compound	space group	case	method	remark	formation energy [eV]
Mn2AgAl3	P4/mmm	neutral Al-on-Mn antisite, 24-atom cell, from the pure elements	SevenNet-l3i5 (machine-learned potential)	-	0.3
Ti2V11	R-3m	neutral V vacancy (6-fold site), 52-atom cell, V-rich	r2SCAN meta-GGA	-	0.8
YVN₂	P6₃/mmc	neutral Y_V, 32-atom simulation cell, with respect to the elemental phases	DFT (PBEsol)	-	0.7
ScZr4Se8	R-3m	neutral Sc interstitial, 26-atom cell, from the pure elements	r2SCAN meta-GGA	-	-1.7
SnGe₂SSe₂	P1	neutral S_Se (site 3 of 4), 36-atom simulation cell, with respect to the elemental phases	DFT (PBEsol)	-	-0.1
Li₂MgRuO₄	P2/m	neutral V_O (next to 3 Li, 1 Mg and 2 Ru), 32-atom simulation cell, with respect to the elemental phases	DFT (PBEsol)	-	3.5
Zr₆TiC₇	R-3m	neutral V_Zr (site 1 of 3), 42-atom simulation cell, with respect to the elemental phases	HSE06 hybrid DFT	doubtful: it includes the strain energy of another functional's geometry	10.6
Sc₃GaAl₂N₆	Pm	neutral V_N (site 6 of 6), 24-atom simulation cell, with respect to the elemental phases	SevenNet-l3i5 (machine-learned potential)	-	3.3
Sr₂CaSnTe₄	P2/m	neutral V_Ca, 32-atom simulation cell, with respect to the elemental phases	MACE-MPA-0 (machine-learned potential)	-	3.9
La₆TaO₁₂	R-3	neutral V_La, 38-atom simulation cell, with respect to the elemental phases	r2SCAN meta-GGA	-	14.8
Ta7VC8	P-1	neutral Ta vacancy (site 4 of 4), 32-atom cell, from the pure elements	r2SCAN meta-GGA	-	4.4
Cs₃KAg₂Sb₂	Pm	neutral K_Cs (site 3 of 3), 32-atom simulation cell, with respect to the elemental phases	DFT (PBEsol)	-	0.2
Ti₂Pt₂Pd	P4/mbm	neutral Hᵢ, 30-atom simulation cell, with respect to the elemental phases	r2SCAN meta-GGA	-	0.1
InGa₃As₃Sb	Amm2	neutral V_Ga (next to 2 As and 2 Sb), 32-atom simulation cell, with respect to the elemental phases	MACE-MPA-0 (machine-learned potential)	-	1.5
Mg₂Cd₅ZnS₈	Cm	neutral Zn_Cd (site 1 of 5), 32-atom simulation cell, with respect to the elemental phases	WC	doubtful: it includes the strain energy of another functional's geometry	-0.2
CdZnO₂	P3m1	neutral V_Cd (site 1 of 3), 36-atom simulation cell, with respect to the elemental phases	r2SCAN meta-GGA	-	5.1